DFT results

Within DFT-PBE, Ti2SrBaO6 in Fm-3m, No. 225 (+3% biaxial strain in the (001) plane) is found to have a density of 5.239 g/cm³, a mean distance to the nearest neighbour of 2.172 Å, a shortest distance from O to its first shell of neighbours of 1.957 Å, a longest distance from O to its first shell of neighbours of 2.054 Å and a strain normal to the (001) plane of -1.843 %.
InGa5As2Sb4 in P3m1 was studied in LAK (remark: doubtful: it includes the strain energy of another functional's geometry), where its formation energy equals -0.3 eV/atom.
Mn4CaO8 in R-3m, No. 166 (+1% biaxial strain in the (0001) plane) was studied in SevenNet-0 (machine-learned potential), where its volume equals 14 Å³/atom.
Within PBE0, Mo2SeTe3 in P3m1, No. 156 (remark: doubtful: the step to a band edge, which was taken from another method's bands, may not hold here) is found to have a calculated smallest direct gap of 1.927 eV.
Cd2Ca in I4/mmm, No. 139 was studied in DFT-PBEsol, where its volume equals 24 Å³/atom.
Within WC, GaYN2 in R-3m, No. 166 is found to have a formation energy of -0.9 eV/atom.
Bi4S3Te3 in R3m, No. 160 (-2% uniaxial strain along [1-100]) was studied in PET-MAD-S 1.6+D3(BJ) (machine-learned potential), where its energy relative to the unstrained cell equals 2.167 meV/atom and its uniaxial stress, positive in tension equals -1.124 GPa.
Within DFT (LDA), Sn2Cu5Ag in Pm, No. 6 is found to have a density of states within about 0.2 eV of the Fermi level of 0.263 states/eV per atom.
Within DFT-PBEsol, a sheet of SnGeBi4Te8 (+2% uniaxial strain along a shortest lattice vector, other dimensions held) is found to have a calculated band gap of 0.5 eV.
SnGeSi2O8 in C2, No. 5 (-2.4% biaxial strain in the (100) plane) was studied in rigid-ion Morse (force field), where its volume equals 18 Å³/atom.
SnTiO4 in F-43m was studied in DFT-PBEsol, where its volume equals 27 Å³/atom.
Within DFT (r2SCAN), CdZrCSe in P3m1 (+2% uniaxial strain along [0001], other dimensions held) is found to have a calculated band gap of 1.1 eV.
A 2D sheet of HfS2 (on the lattice of PtS2) was studied in DFT-PBE, where its electron affinity equals 5.2 eV.
AlTlH4 in I4/mcm, No. 140 (+1.5% biaxial strain in the (001) plane) was studied in PW91, where its energy relative to the unstrained cell equals 0.694 meV/atom and its mean in-plane stress, positive in tension equals 0.863 GPa.
VTaNa2O6 in Fm-3m, No. 225 (at 12 GPa) was studied in DFT-PBEsol (remark: without LO-TO splitting), where its highest zone-center phonon equals 1021 cm-1.
Within optB86b-vdW, AlIn3N4 in Pm, No. 6 is found to have an electron effective mass of 0.07 m_e.